First-principles data

Calculations on monoclinic In$_{5}$AsSb$_{4}$ in Cm with PBEsol yield a lowest optical phonon at the zone centre (negative if imaginary) of 35.84 cm⁻¹.

Calculations on the (10$\bar{1}$0) face of hexagonal Hf$_{6}$PdGa$_{2}$ in P$\bar{6}$2m (d$_{slab}$ = 6.7 Å) with LDA yield a work function of 3.84 eV.

With TM, we obtain for the (100) surface of Zr2InAl in I-4m2 (8.3 Å film) (remark: doubtful: it includes the strain energy of another functional's geometry) a surface energy of 1.90 J/m².

With PBEsol, we obtain for a phosphorus-on-boron substitution (PB) in hR24-WB$_{3}$ (on 1 of 24 sublattice sites) a density of states within about 0.4 eV of the Fermi level of 0.159 states/eV per atom.

With EV93, we obtain for a nickel-on-aluminum substitution (NiAl) (6-fold site) in sillimanite (Al$_{2}$SiO$_{5}$) in Pnma (on 1 of 8 sublattice sites) a net spin moment of the cell of 0.997 μB and a largest spin moment on one atom of 0.842 μB.

Calculations on a (100) thin film of BaSr$_{8}$Ca$_{4}$ (~7 Å thick, indexed on the ordered crystal's axes, outermost Ca replaced by Eu) with r²SCAN yield a work function of 2.64 eV.

With PBEsol, we obtain for monoclinic Mg$_{8}$NiPd$_{5}$Cu$_{2}$ in P2/m a formation energy of -0.45 eV per atom.

With PBEsol, we obtain for an iron-on-copper substitution (FeCu) (site 3 of 6) in monoclinic AgCu$_{2}$ in Cm (on 1 of 24 sublattice sites) a substitution energy of 0.93 eV.

Calculations on SrMgLaIn in P4mm with MVS yield a density of states within about 0.2 eV of the Fermi level of 0.595 states/eV per atom and a mean Fermi velocity of 3.647 10⁵ m/s.

Calculations on the (010) face of monoclinic Zr$_{2}$CoGa in P2$_{1}$/m (d$_{slab}$ = 5.6 Å) with r²SCAN+rVV10 yield a surface energy of 2.16 J/m².

Calculations on the (11$\bar{2}$0) face of rhombohedral ScHf$_{2}$Zr$_{4}$ in R$\bar{3}$m (d$_{slab}$ = 4.8 Å) with HSE06 yield a density of states within about 0.2 eV of the Fermi level of 0.851 states/eV per atom.

Calculations on a neutral palladium monovacancy (VPd) (10-fold site) in monoclinic Ti$_{3}$Co$_{2}$Pd$_{2}$As$_{4}$ in Pm (calculated in a cell of 33 atoms) with BEEF-vdW yield a density of states within about 0.4 eV of the Fermi level of 0.706 states/eV per atom.

With r²SCAN+D3(BJ), we obtain for an aluminum-on-germanium substitution (AlGe) in monoclinic Ba$_{2}$GeP$_{2}$ in P2$_{1}$/c (on 1 of 8 sublattice sites) a calculated gap between filled and empty levels of 0.287 eV.

Calculations on a gold-on-copper substitution (AuCu) in tetragonal Pd$_{3}$CuGa$_{2}$ in P4/mmm (on 1 of 4 sublattice sites) with r²SCAN yield a substitution energy of 0.21 eV.

Calculations on the (100) surface of MgSO4 in I-4 (5.2 Å film) with MS-PBEl yield an electron affinity of 2.00 eV.

Calculations on a neutral tantalum antisite on the niobium site (TaNb) in orthorhombic Ta$_{3}$Nb$_{2}$Fe in Cmmm (calculated in a cell of 24 atoms) with r²SCAN+rVV10 yield a density of states within about 0.4 eV of the Fermi level of 1.034 states/eV per atom, a spin polarisation near the Fermi level of 7.11 % and a largest spin moment on one atom of 1.890 μB.

With HSE12s, we obtain for the (110) surface of Heusler NbCo2Al in Fm-3m (6.3 Å film) a calculated band gap of 0.00 eV.

Calculations on the (11$\bar{2}$0) face of wurtsalt ZnZrN$_{2}$ in P3m1 (d$_{slab}$ = 6.5 Å) with r²SCAN+rVV10 yield a surface energy of 1.78 J/m².

Calculations on the (100) face of monoclinic Y$_{2}$Pd$_{2}$Cu$_{3}$ in C2/m (d$_{slab}$ = 13.3 Å) with PBEsol+DMFT yield a largest lasting moment of a d shell in the paramagnet of 0.013 μB, a largest instantaneous moment of a d shell of 0.636 μB and a mass enhancement of the quasiparticles of 1.001.

Calculations on Ti3WO8 in P2 with OFR2 yield a density of states within about 0.4 eV of the Fermi level of 0.475 states/eV per atom, a spin polarisation near the Fermi level of 55.15 % and a largest spin moment on one atom of 0.906 μB.

With DD-RSH-CAM, we obtain for a neutral titanium monovacancy (VTi) in tetragonal ZnTiN$_{2}$ in I$\bar{4}$2d (calculated in a cell of 40 atoms) (remark: doubtful) a calculated widest gap near the Fermi level of 1.837 eV.

With r²SCAN+rVV10, we obtain for an indium-on-gallium substitution (InGa) in monoclinic GaAl$_{3}$N$_{4}$ in P2$_{1}$ (on 1 of 4 sublattice sites) (remark: doubtful: it includes the strain energy of another functional's geometry) a substitution energy of 1.54 eV.

Calculations on the (101) face of tetragonal Hf$_{4}$ZnGa in P4/mcc (d$_{slab}$ = 6.1 Å) with r²SCAN yield a work function of 3.80 eV.

Calculations on the (10$\bar{1}$0) face of hexagonal KPbBi in P6$_{3}$mc (d$_{slab}$ = 4.0 Å) with PBEsol yield a calculated band gap of 0.31 eV.